First-principles data

At the RPBE level, H2(ads) on clean Rh(111) (1.01 intact molecules per nm²) (remark: partly dissociated, with a bond stretched by over 18%; at best metastable, as a reacted form is lower in r2SCAN+rVV10) shows a min. d(H–Rh), adsorbate H to surface Rh of 1.67 Å.